Simulation summary

crystal	space group	case	functional	remark	result	experiment
AlVO4	P2/c	no spin	DFT (r2SCAN)	-	atomic volume 9.1 Å^3/atom	-
Mo2GaC MAX phase	-	-	DFT (r2SCAN)	-	formation energy per atom -0.13 eV per atom	-
CuCoO3	R32	-	r2SCANh	-	net magnetization 0.40 μ_B/atom	-
MnZrO3	R-3	-	DFT (r2SCAN)	-	formation energy per atom -2.95 eV per atom	-
Fe3P	Fm-3m	-	DFT (r2SCAN)	-	D_calc 7.70 g cm⁻³; energy relative to the most stable decomposition products 160 meV per atom; cohesive energy (E_coh) 4.45 eV per atom; electronic density of states at the Fermi level N(E_F) 0.59 per eV per atom	Fe3P (Fe3P type, I-4): density 7.11 g/cm³
LaTiO3Se	C2/m	-	DFT (PBE)	-	D_calc 5.01 g cm⁻³; energy relative to the most stable decomposition products 55 meV per atom; cohesive energy (E_coh) 6.38 eV per atom	-
Rb2LiLaH6	Fm-3m	spin polarization neglected	DFT (r2SCAN)	-	D_calc 2.93 g cm⁻³; cohesive energy (E_coh) 2.38 eV per atom	-
MgTiMo2O6	Imm2	-	r2SCAN+U with spin-orbit coupling	-	magnetic canting angle θ 3.29 deg; net canted moment per magnetic ion 0.165 μ_B	-
Sm2Rh2In	P4/mbm	-	DFT (r2SCAN)	-	D_calc 9.42 g cm⁻³; energy relative to the most stable decomposition products 23 meV per atom; electronic density of states at the Fermi level N(E_F) 0.58 per eV per atom	-
Na2PdO2	Immm	-	hybrid DFT (HSE06)	-	theoretical electronic band gap 3.11 eV	-
NaCaFeH6	F-43m	-	DFT (r2SCAN)	-	formation energy per atom -0.35 eV per atom	-
RbPtAs	P2_1/c	-	DFT (r2SCAN)	-	net magnetization 0.00 μ_B/atom	-
Pr2CoAlO6	C2/m	no spin	DFT (r2SCAN)	-	D_calc 7.16 g cm⁻³	-
RaAc2S4	Pnma	-	hybrid DFT (HSE06)	-	theoretical electronic band gap 3.08 eV	-
K2TcI6	Fm-3m	-	r2SCAN+rVV10	-	theoretical electronic band gap 0.94 eV	-
NaTlS2	Pna2_1	-	DFT (r2SCAN)	-	formation energy per atom -0.69 eV per atom	-
Hf2NbN3	P-3m1	-	DFT (r2SCAN)	-	D_calc 12.02 g cm⁻³; cohesive energy (E_coh) 7.23 eV per atom; electronic density of states at the Fermi level N(E_F) 0.32 per eV per atom	-
Hf4Cu2Al	Cmmm	-	DFT (r2SCAN)	-	net magnetization 0.00 μ_B/atom	-
Lu2W3O12	R32	-	hybrid DFT (HSE06)	-	theoretical electronic band gap 5.62 eV	-
Cu(OH)Cl	P21	-	r2SCAN+rVV10	-	net magnetization 0.00 μ_B/atom	-
AgBI4	Cc	-	hybrid DFT (HSE06)	-	theoretical electronic band gap 3.50 eV	-
MgI2	Fd-3m	-	DFT (r2SCAN)	-	electronic dielectric permittivity ε_el (r2SCAN meta-GGA) 3.97	-
LiPd2F5	C2221	-	DFT (r2SCAN)	-	D_calc 5.32 g cm⁻³; cohesive energy (E_coh) 3.61 eV per atom	-
ZrGeP	P4/nmm	-	DFT (r2SCAN)	-	atomic volume 18.0 Å^3/atom	-
Li2Ti2WOF14	Cc	-	r2SCAN+rVV10	-	atomic volume 12.0 Å^3/atom	-
NbNS	P3m1	-	r2SCAN+rVV10	-	theoretical electronic band gap 1.09 eV	-
CaAlTaO5	C2/c	-	DFT (PBE)	-	D_calc 5.24 g cm⁻³; energy relative to the most stable decomposition products -9 meV per atom; cohesive energy (E_coh) 6.67 eV per atom	-
BeMnF4	Cmcm	double counting: following, kelvin: 600	PBEsol+DMFT at 600 K, paramagnetic	-	DMFT band gap in the paramagnetic phase 7.8 eV; largest long-time local moment (z component, paramagnetic DMFT) 4.9 μ_B; highest DMFT-calculated instantaneous local moment along the quantization axis 4.94 μ_B	-
Co6H	C2/m	-	DFT (r2SCAN)	-	formation energy per atom 0.05 eV per atom	-
YOs2B2	I4/mmm	-	DFT (r2SCAN)	-	atomic volume 15.1 Å^3/atom	-
ThFeP	I4_1md	-	DFT (r2SCAN)	the magnetic order is undecided	site magnetic moment (max.) 1.91 μ_B; saturation magnetization 0.00 T; spin polarization ratio at the Fermi energy (absolute value) 0.0 %; lowest energy among non-FM spin configurations, referenced to FM -3.3 meV per magnetic atom	-
UTeSe	P4/nmm	-	DFT (PBE)	-	site magnetic moment (max.) 2.53 μ_B; saturation magnetization 0.43 T; spin polarization ratio at the Fermi energy (absolute value) 85 %; lowest energy among non-FM spin configurations, referenced to FM 19 meV per magnetic atom	UTeSe (PbCl2 type, Pnma): saturation moment per atom 0.3 μB